r2SCAN+rVV10 run on Cu2GaAlTe4 [No. 31] finished: crystallographic density Dx = 5.65 g/cm^3, formation energy with respect to competing phases = 13 meV/atom, crystal binding energy relative to isolated atoms = 3.48 eV/atom
r2SCAN run on Sc5Ge3 [No. 193] finished: crystallographic density Dx = 4.57 g/cm^3, formation energy with respect to competing phases = -107 meV/atom, crystal binding energy relative to isolated atoms = 4.89 eV/atom, density of states at the Fermi energy = 0.55 per eV per atom
r2SCAN run on Sr5Ga6O14 [No. 14] finished: crystallographic density Dx = 4.93 g/cm^3, formation energy with respect to competing phases = 4 meV/atom, crystal binding energy relative to isolated atoms = 5.19 eV/atom
r2SCAN+rVV10 run on K9Sc6Sb7Se24 [No. 12] finished: crystallographic density Dx = 4.50 g/cm^3, formation energy with respect to competing phases = 27 meV/atom, crystal binding energy relative to isolated atoms = 3.79 eV/atom
r2SCAN run on Ni2RhSi6 [No. 139] finished: crystallographic density Dx = 5.29 g/cm^3, formation energy with respect to competing phases = 10 meV/atom, crystal binding energy relative to isolated atoms = 5.18 eV/atom, density of states at the Fermi energy = 0.16 per eV per atom
r2SCAN run on Ti11VSi6 [No. 162] finished: crystallographic density Dx = 4.65 g/cm^3, formation energy with respect to competing phases = 79 meV/atom, crystal binding energy relative to isolated atoms = 5.31 eV/atom, density of states at the Fermi energy = 0.32 per eV per atom
r2SCAN+rVV10 run on CsIr2B2 [No. 139] finished: crystallographic density Dx = 8.82 g/cm^3, formation energy with respect to competing phases = -72 meV/atom, crystal binding energy relative to isolated atoms = 5.97 eV/atom, density of states at the Fermi energy = 0.27 per eV per atom
HSE06 run on indium sulfide [No. 141] finished: crystallographic density Dx = 4.51 g/cm^3, formation energy with respect to competing phases = -40 meV/atom [experimental value: density = 4.613 g/cm³ (β, single crystal)]
r2SCAN+rVV10 run on dysprosium oxide [No. 164] finished: crystallographic density Dx = 9.31 g/cm^3, formation energy with respect to competing phases = 27 meV/atom [experimental value: Dy2O3 (Ia-3): density = 8.1 g/cm³ (X-ray density)]
r2SCAN run on CsZr22Si16Te4 [No. 65] finished: crystallographic density Dx = 5.67 g/cm^3, formation energy with respect to competing phases = 67 meV/atom, crystal binding energy relative to isolated atoms = 5.80 eV/atom, density of states at the Fermi energy = 0.39 per eV per atom
r2SCAN run on Ta2NbW2Re4 [No. 139] finished: crystallographic density Dx = 18.08 g/cm^3, formation energy with respect to competing phases = 45 meV/atom, crystal binding energy relative to isolated atoms = 7.87 eV/atom, density of states at the Fermi energy = 0.56 per eV per atom
r2SCAN run on Nd6O7Se2 [No. 10] finished: crystallographic density Dx = 6.67 g/cm^3, formation energy with respect to competing phases = 39 meV/atom
r2SCAN+rVV10 run on ZnH(OH) [No. 156] finished: crystallographic density Dx = 3.50 g/cm^3, formation energy with respect to competing phases = 91 meV/atom, crystal binding energy relative to isolated atoms = 3.04 eV/atom
r2SCAN run on Co2Ni5Al [I4/mmm] finished: crystallographic density Dx = 8.43 g/cm^3, formation energy with respect to competing phases = 33 meV/atom, crystal binding energy relative to isolated atoms = 4.73 eV/atom, density of states at the Fermi energy = 0.84 per eV per atom
r2SCAN run on La6Rh5 [No. 162] finished: crystallographic density Dx = 7.56 g/cm^3, formation energy with respect to competing phases = 2 meV/atom, crystal binding energy relative to isolated atoms = 5.38 eV/atom, density of states at the Fermi energy = 0.44 per eV per atom
r2SCAN+rVV10 run on K2B5C4N3 [No. 38] finished: crystallographic density Dx = 1.74 g/cm^3, crystal binding energy relative to isolated atoms = 6.17 eV/atom, density of states at the Fermi energy = 0.183 per eV per atom